{"compound": "bilayer of WSSe (Se-W-S from the bottom) on MoSSe (S-Mo-Se from the bottom) midway between AbA BaB and AbA CbC stacking", "system": "sites lettered from the bottom, anions in capitals, strained to a common lattice", "method": "rev-vdW-DF2", "remark": "not checked against measurements", "electrostatic potential step (vacuum above minus below) [mV]": 53.4}
{"compound": "GaN, layered hexagonal, buckling suppressed by constraint, cation-site dopants Ca (16.7%) and Zr (16.7%)", "system": "stress-free, one quasi-random Ga32Ca8Zr8N48 cell", "method": "r2SCAN+rVV10", "remark": "not checked against measurements", "lattice constant a [Å]": 3.500, "lattice constant c [Å]": 4.691}
{"compound": "Pt", "space_group": "Fm-3m", "system": "Cl migration by the interstitial mechanism", "method": "r2SCAN + harmonic transition-state theory", "remark": "not checked against measurements; run without spin, though r2SCAN would give the crystal moments; the small cell strains the interstitial, raising its energy; the small cell strains the saddle, raising its energy; most of the impurity would be trapped at vacancies, so a measured diffusivity would be lower", "log10 of the diffusivity in m²/s (100 °C)": -19.8, "log10 of the diffusivity in m²/s (400 °C)": -13.8, "log10 of the diffusivity in m²/s (800 °C)": -11.0, "activation energy of diffusion (Arrhenius slope at 400 °C) [eV]": 1.00, "log10 of the diffusion prefactor D0 in m²/s (400 °C)": -6.3}
{"compound": "aqueous Ge-Si scission with HF2⁻ as the etching species (GeH(GeH3)(SiH3)-SiH3 cluster for SiGe)", "system": "3 further explicit waters, etchant at 1 mol/L, direct path with no adduct", "method": "LC-ωPBE-D3(BJ)/SMD//B3LYP-D4", "remark": "this method missed its lab check", "Gibbs energy of the reactant complex relative to the separated reactants (25 °C) [kJ/mol]": 28.2, "Gibbs energy of the transition state relative to the separated reactants (Si-F forms, Ge-F forms, Ge-Si breaks and H transfer, 25 °C) [kJ/mol]": 183.3, "Gibbs energy of the product complex relative to the separated reactants (25 °C) [kJ/mol]": 42.0}
{"compound": "gas-phase ion-pair formation e⁻ + TiCl(OMe)3 → Ti(OMe)3⁺ + Cl⁻ + e⁻", "method": "B2GP-PLYP-D3(BJ)//ωB97X-D3(BJ)", "remark": "not checked against measurements", "thermochemical threshold energy at 0 K [eV]": 7.33}
{"compound": "one Na atom on a free-standing 1H-WSe2 sheet with an isolated W vacancy", "system": "at its deepest site", "method": "r2SCAN+rVV10", "height above the sheet's mid-plane [Å]": 0.00, "Bader charge of Na [e]": 0.81, "Hirshfeld moment of Na [μB]": 0.01, "net spin moment [μB]": 1, "shortest Na-Se distance [Å]": 2.69, "shortest Na-W distance [Å]": 3.39}
{"compound": "5-layer stack of WS2 in AbA BcB CbC BaB AbA stacking", "system": "sites lettered from the bottom, anions in capitals", "method": "rev-vdW-DF2", "remark": "not checked against measurements", "valence band maximum relative to the vacuum above [eV]": -5.403, "conduction band minimum relative to the vacuum above [eV]": -4.343}
{"compound": "dissociation of adsorbed OSiO into adsorbed SiO and O on Ir(111)", "method": "r2SCAN+rVV10//rev-vdW-DF2", "remark": "the same calculation in rev-vdW-DF2 missed its lab check", "activation barrier from the adsorbed reactant [eV]": 1.14}
{"compound": "V_O defect in amorphous In-Ga oxide, In/Ga = 1/1", "system": "180-atom sample no. 2", "method": "DD-PBE0 + transition-state theory with r2SCAN prefactors", "remark": "a learned potential made the glass; not checked against measurements; corrected for the glass's own relaxation", "log10 of the defect's diffusivity in cm²/s (at 100 °C, Fermi level at the conduction band minimum, with trapping at charge 0)": -22.9, "log10 of the defect's diffusivity in cm²/s (at 200 °C, Fermi level at the conduction band minimum, with trapping at charge 0)": -18.2, "log10 of the defect's diffusivity in cm²/s (at 300 °C, Fermi level at the conduction band minimum, with trapping at charge 0)": -15.2, "log10 of the defect's diffusivity in cm²/s (at 400 °C, Fermi level at the conduction band minimum, with trapping at charge 0)": -13.0}
{"compound": "a Ge dangling bond (backed by three Ge) near the interface of GeO2 on Ge(001)", "system": "0.9 Å into the Ge from interface 1, total charge -1, reaction: Ge-H + H in a bond of the channel → bare Ge + H2", "method": "HISS", "remark": "one path at one site in one model; the bonds that change differ from those named; not checked against measurements", "energy of the initial state relative to the neutral dangling bond alone, H2 in the gas and an electron at the conduction edge of Ge [eV]": 0.52, "energy of the transition state relative to the neutral dangling bond alone, H2 in the gas and an electron at the conduction edge of Ge [eV]": 1.19, "energy of the final state relative to the neutral dangling bond alone, H2 in the gas and an electron at the conduction edge of Ge [eV]": -0.56}
{"compound": "NbAs", "space_group": "I41md", "system": "free-standing 1.02 nm diameter [100] nanowire, 16 atoms per repeat, as Nb8As8", "method": "RPBE on rescaled r2SCAN geometries", "remark": "this method missed its lab check on elements' work functions; partly reconstructed from the ideal cut", "work function [eV]": 4.07}
{"compound": "aqueous-phase [NiI(H2O)5]+", "system": "octahedral, triplet", "method": "ωB97M-V/SMD//B3LYP-D4 with 12 explicit outer waters", "total intrinsic atomic orbital charge on the outer waters [e]": 0.42}
{"compound": "the gas-phase reaction WOF2 → WOF + F", "method": "a collision-limit estimate on PBE0-D3(BJ) with Lindemann falloff", "remark": "not checked against measurements; the products need a change of spin", "log10 of an upper bound on the rate constant in s⁻¹ (300 °C, in 100 Pa of N2)": -37.0}
{"compound": "bare NiAl(110) surface", "system": "surface Ni atom (bonded to 6 Al and 3 Ni, and to C and Ni of the adsorbate; 0.1 Å above the adsorbate-free surface's top heavy atom; one of 2 alike) beside reacted Ni(CO)4 (split into C3NiO3 (on Al and Ni) and CO (on Ni)), coverage 1.08 per nm²", "method": "r2SCAN+rVV10", "remark": "other products may be lower", "shortest bond length Ni-Al [Å]": 2.43, "longest bond length Ni-Al [Å]": 2.66, "shortest bond length Ni-Ni [Å]": 2.73, "longest bond length Ni-Ni [Å]": 2.93, "bond length Ni-C (to the adsorbate) [Å]": 1.84, "bond length Ni-Ni (to the adsorbate) [Å]": 2.41}
{"compound": "P21/c monoclinic phase of ZrO2 with Sr dopants at 6.25% of cation sites and charge-neutralizing O vacancies at 3.12% of sites", "system": "clamped to the polar phase's (001) plane at 0% biaxial strain, in its own lowest orientation, one quasi-random Zr30Sr2O62 cell", "method": "r2SCAN+rVV10", "remark": "not checked against measurements", "mean static permittivity (at fixed strain)": 20.0, "static permittivity normal to the film (at fixed strain, with its long axis along the film's normal and its twofold axis in the film's plane)": 17.0, "mean optical permittivity": 4.79, "lowest principal static permittivity (at fixed strain)": 16.9, "middle principal static permittivity (at fixed strain)": 21.2, "highest principal static permittivity (at fixed strain)": 21.8}
{"compound": "zinc-blende SiGe", "space_group": "F-43m, no. 216", "system": "B interstitial defect (B_i), an ordered alloy, in its lowest form at each charge", "method": "DD-r2SCAN", "remark": "not checked against measurements", "relaxation volume (charge +1, Fermi level at the valence band top) [Å³]": 0.1, "relaxation volume (charge +1, Fermi level at the conduction band bottom) [Å³]": -2.5, "slope of the formation energy with tensile biaxial strain in the (001) plane (charge +1, Fermi level at the valence band top) [meV/%]": -1, "slope of the formation energy with tensile strain under uniaxial stress along [110] (charge +1, Fermi level at the valence band top, minimum over orientations) [meV/%]": -8, "slope of the formation energy with tensile strain under uniaxial stress along [110] (charge +1, Fermi level at the valence band top, maximum over orientations) [meV/%]": 7}
{"compound": "Si(100)-(2×1) surface with every surface dimer terminated by one H per atom", "system": "etch step (*Si)SiF3 + HCl(g) → *SiH + SiClF3(g) (HCl breaking the last Si-Si back bond; once the site has reacted with 2 HF), 1.18 nm² cell", "method": "r2SCAN+rVV10", "remark": "other bonds change too; the product probably lies well above its usual form", "length of the new Si-H bond in the product [Å]": 1.51}
{"compound": "polar Pca2₁ phase of Hf0.5Zr0.5O2 with 3.12 cat.% Mg and compensating vacancies on 1.56% of O sites", "system": "(001) film at -2% biaxial strain, one quasi-random Zr16Hf15MgO63 cell, single domain, axis 1 the long one and 3 along the polarization as counted from fluorite", "method": "r2SCAN+rVV10", "remark": "not checked against measurements", "piezoelectric constant e31 [C/m²]": -0.55, "piezoelectric constant e32 [C/m²]": -1.66, "piezoelectric constant e15 [C/m²]": -0.01, "piezoelectric constant e24 [C/m²]": 0.83}
{"compound": "monoclinic HfO2", "space_group": "P21/c", "system": "vacancy of O next to interstitial H, charge +1, on the O site with 3 Hf at 2.04 to 2.14 Å", "method": "r²SCAN", "remark": "such values missed their lab check; the H fills the vacancy", "initial-state O 1s binding-energy shift from the perfect crystal (one atom 2.4 Å from the defect's centre) [eV]": 0.50, "initial-state O 1s binding-energy shift from the perfect crystal (one atom 2.5 Å from the defect's centre) [eV]": 0.37, "initial-state O 1s binding-energy shift from the perfect crystal (mean over 3 atoms 2.7 Å from the defect's centre) [eV]": 0.29, "initial-state O 1s binding-energy shift from the perfect crystal (one atom 2.8 Å from the defect's centre) [eV]": 0.29, "initial-state O 1s binding-energy shift from the perfect crystal (mean over 3 atoms 2.9 Å from the defect's centre) [eV]": 0.23, "initial-state O 1s binding-energy shift from the perfect crystal (one atom 3.3 Å from the defect's centre) [eV]": 0.21}
{"compound": "2H Cu3Al martensite", "method": "r2SCAN+rVV10//rev-vdW-DF2", "harmonic enthalpy of formation at 298 K [eV/atom]": -0.202}
{"compound": "Al(CF3)Cl2⁺(g) → Al(CF3)Cl⁺(g, rearranged) + Cl(g)", "method": "ωB97M-V//ωB97X-D3(BJ)", "remark": "not checked against measurements", "dissociation energy at 0 K [eV]": 0.84}
{"compound": "clean (110) facet of Mo", "system": "MoOF4 adsorbed on a full inhibitor layer of bis(dimethylamino)dimethylsilane (bound by SiMe2(NMe2)2 → SiC6H17N2* + ½ H2; 2.0 per nm²), less one molecule per cell,, 1.54 nm² cell, gas at 10 Pa", "method": "transition-state theory on rev-vdW-DF2//r2SCAN+rVV10", "remark": "not checked against measurements; with estimated vibrations", "log10 of the equilibrium fractional coverage by the intact molecule, ignoring reactions (400 °C)": 0.0}
{"compound": "polar Pca2₁ phase of HfO2 with 6.25 cat.% Y and compensating vacancies on 1.56% of O sites", "system": "(001) film at -2% biaxial strain, one quasi-random Hf30Y2O63 cell, single domain, axis 1 the long one and 3 along the polarization as counted from fluorite", "method": "PBEsol", "remark": "not checked against measurements", "elastic constant C11 [GPa]": 432, "elastic constant C22 [GPa]": 389, "elastic constant C33 [GPa]": 410, "elastic constant C23 [GPa]": 147, "elastic constant C13 [GPa]": 143, "elastic constant C12 [GPa]": 194}
{"compound": "wz-GaN containing compensating V_cation (4.17% of cation sites) and V_N (4.17% of N sites)", "system": "stress-free, Ga46N46 cell", "method": "PBEsol", "static permittivity perpendicular to c (at fixed strain)": 10.38, "static permittivity along c (at fixed strain)": 12.67}